DFT results

Within PET-OMat-S (machine-learned potential), Cu$_2$IrNiCo$_4$ (space group P2/m, #10) is found to have a shear modulus (Hill average) of 83.66 GPa, a Young's modulus (Hill average) of 218.6 GPa, a Poisson's ratio (Hill average) of 0.307, a longitudinal speed of sound in a polycrystal of 5.249 km/s, a transverse speed of sound in a polycrystal of 2.772 km/s and an elastic Debye temperature of 406.4 K.

Within DFT (PBEsol), SnCuInAg (space group Pm, #6) ((001) biaxial strain, ε$_∥$ = +2.4%, ε$_⊥$ = 0) is found to have a calculated band gap of 0.00 eV.